Computed values

Ru at the Σ9 (111)/(-1-15)[1-10] asymmetric tilt grain boundary in fcc Cu, 1.0 solute atoms per nm² by RPBE (remark: the same calculation in r2SCAN missed its lab check; a lower structure may exist) => segregation energy at the most favorable segregation site, referenced to the lowest-energy bulk Cu site (negative means segregation is favorable) -0.07 eV